Calculated properties

compound, symmetry, case, theory, remark, highest phonon wavenumber at q = 0 (without LO–TO splitting) [cm^-1]
HfTiSe2Te2, "Pm, No. 6", cell parameters taken from HfZrSe2Te2, rVV10, without LO-TO splitting, 234